HSE06 run on orthorhombic HfO2 (space group Pca21), V_O-Sr_Hf complex, most favourable atomic arrangement for each defect charge (remark: the supercell may bias an open shell's anisotropy; not checked against measurements) finished: ε(0/-1) − E_VBM at ΔV/V = -1.5% (hydrostatic) = 4.302 eV, ε(0/-1) − E_VBM at ΔV/V = +1.5% (hydrostatic) = 4.291 eV, thermodynamic transition level ε(0/-1) relative to the valence band maximum under -2% biaxial strain in the (001) plane = 4.344 eV, thermodynamic transition level ε(0/-1) relative to the valence band maximum under +2% biaxial strain in the (001) plane = 4.254 eV, Fermi level above EV at which the stable charge state changes between 0 and -1, at -1% strain under uniaxial stress along [100] = 4.268 eV, Fermi level above EV at which the stable charge state changes between 0 and -1, at +1% strain under uniaxial stress along [100] = 4.319 eV
HSE06 run on C interstitial near the nitrided SiO2/4H-SiC interface on the polar faces, 1.2 Å into the amorphous SiO2 from interface 1, the Si face, (0001), of 4H-SiC against nitrided SiO2, bonded to 1 C + 1 H at charge +2, bonded to 1 C + 1 H + 2 Si at charge -2 (remark: one site in one model; the defect moves or rebonds away from this site; this method missed its lab check; includes rebonding) finished: optical transition level for charge +1 → 0 above EV of 4H-SiC = 2.45 eV, lattice relaxation energy following the vertical +1 → 0 transition = 1.57 eV, mass-weighted displacement ΔQ between charge states +1 and 0 = 13.2 amu^½ Å
r2SCAN run on amorphous Ga-Zn oxide (Ga:Zn = 1:2), Zn atom (bonded to 4 O; 3.70 Å from the defect) at an O vacancy with one H 2.8 Å away (charge -1; as H on metal; the missing O was bonded to 3 Ga; the metals nearest to the vacant site are Ga at 1.5 Å, Ga at 1.6 Å, Ga at 2.5 Å, Zn at 3.3 Å and Zn at 3.7 Å) (remark: such values missed their lab check; a learned potential made the glass; metals trap two of the electrons, and in HSE06 such forms are almost never as stable as charge +1) finished: ⁶⁷Zn quadrupolar coupling constant C_Q = 12.4 MHz, asymmetry parameter η of the electric field gradient tensor = 0.80
ωB97M-V/C-PCM//B3LYP-D4 run on Si–O bond cleavage in the low-k organosilicate cluster model Si(OSiH3)(CH3)2–OSiH3 by HF with H3PO4 in aqueous solution, associative route in 1 M pre-associated etchant with 3 extra explicit solvent waters (remark: this method missed its lab check) finished: Gibbs energy change ΔG for forming the prereaction complex from the separated reactants at 25 °C = 37.7 kJ/mol, Gibbs energy of activation for TS1 measured from the separated reactants (Si-F formation and H transfer, 25 °C) = 93.8 kJ/mol, Gibbs free energy of the intermediate (adduct) relative to the separated reactants at 25 °C = 92.4 kJ/mol, ΔG of the product complex vs. separated reactants (25 °C) = 19.6 kJ/mol
RPBE//r2SCAN+rVV10 run on OH-covered a-SiO2 with 4.1 OH sites per nm², reaction O-H* + O-Si(OH)3* → (O)2Si(OH)2* + H2O (condensation; following O-H* + SiCl4 → O-SiCl3* + HCl and then O-SiCl3* + H2O → O-SiCl2(OH)* + HCl and then O-SiCl2(OH)* + H2O → O-SiCl(OH)2* + HCl and then O-SiCl(OH)2* + H2O → O-Si(OH)3* + HCl; the grafted Si is bonded to one O of the surface), 1.45 nm² surface cell (remark: not checked against measurements; one patch of a glass that a learned potential made) finished: Ea (largest rise from a local minimum to a saddle point) = 1.29 eV, Ea,rev, largest minimum-to-saddle rise = 1.08 eV
r2SCAN+rVV10 on rev-vdW-DF2 geometries run on ZrO2(001) (monoclinic, clean surface), ordered monolayer of the sulfonic acid C12H26O3S (R-SO3H → RSO3* + H*, R = dodecyl, H* on a surface anion), coverage 2.48 molecules nm⁻², 2 per surface cell (remark: not checked against measurements; the surface may rebuild to a lower form; includes a rearrangement of the surface) finished: monolayer formation energy per molecule from the uncoated substrate and the vapor (negative values favorable) = -3.96 eV
ωB97M(2) with measured sublimation enthalpies and rev-vdW-DF2's formation energy of the solid run on the reaction IrCp(CO)2(g) + 15/7 AlH(CH3)2(g) → IrAl(s) + 8/7 AlCp(g) + 2 CO(g) + 25/7 CH4(g) (remark: the same calculation in ωB97M-V missed its lab check) finished: reaction enthalpy ΔH at T = 298 K = -2.19 eV
rev-vdW-DF2 run on reaction Mo((CH3)3CN)2(N(CH3)2)2* → Mo((CH3)3CN)(N(CH3)2)2* + (CH3)3CN* on Mo/Si-terminated tetragonal MoSi2(110) (remark: this method puts whole depositions too far uphill) finished: reaction energy for separately adsorbed reactants and products = -1.88 eV
HSE06 on r2SCAN geometries run on amorphous InGaZnO4 quenched at 3 K/ps, Zn atom (bonded to 4 O; 2.37 Å from the defect) at interstitial H (charge -1; as a hydroxyl; nearest metals Ga at 2.3 Å, Zn at 2.4 Å, Zn at 2.5 Å, Zn at 2.6 Å and In at 2.6 Å) (remark: such values missed their lab check; a learned potential made the glass; it may ionize in a larger cell; metals trap two of the electrons, and in HSE06 such forms are almost never as stable as charge +1) finished: ⁶⁷Zn quadrupolar coupling constant C_Q = -11.9 MHz
r2SCAN+rVV10 run on a-LaAlO3, reaction Al-O + H2 → Al-H + H-O of one molecule with one Al-O bond, at one 1.76 Å bond picked for a low transition state, with the attacked Al bonded to 4 O, and the leaving O to 1 Al and 3 La at angles of 84°, 123° and 131° to the bond, with the molecule beside it, before it reacts (remark: a learned potential made the glass; other bonds change too) finished: Al···O separation of the attacked centre and the leaving atom = 1.76 Å, distance of the molecule's attacking hydrogen atom from the attacked aluminum atom = 3.47 Å, distance d(H–H) between the molecule's attacking atom and the atom being transferred = 0.75 Å, distance between the leaving-group oxygen and the transferring hydrogen = 4.29 Å
PBEsol run on tungstenite (WS2) (space group P63/mmc), N_S-N_S complex, 2H, expt. lattice constants, q = 0, Cs defect symmetry finished: average N–W distance over 3 neighbors for the second of the defect's two N atoms = 2.010 Å, ⟨d(N–W)⟩ over 3 W neighbors of one of the defect's two N atoms = 2.010 Å
DD-PBE0 on HSE06 geometries run on diamond-cubic Ge (space group Fd-3m), Au on Ge's site, at the measured lattice, charge -2, spin 1/2, about Cs symmetry, nucleus: Ge with 4 Ge at 2.45 to 2.46 Å, 4.05 Å from the atom with the most spin, mean of 2 alike (remark: sensitive to the k-mesh) finished: net spin within the atom's Voronoi cell = 0.031 electrons